## ZrCoGeSi (space group Pm)
DFT (PBEsol) results
mean distance from the Co site to its 6 nearest neighbours: 2.387 Å

## TiFeCoO₅ (space group Cm)
DFT (PBEsol) results
mean distance from the Co site to its 6 nearest neighbours: 1.901 Å

## PdCoPt₂Ge₂Si₂ (space group Pm)
DFT (PBEsol) results
mean distance from the Co site to its 6 nearest neighbours: 2.380 Å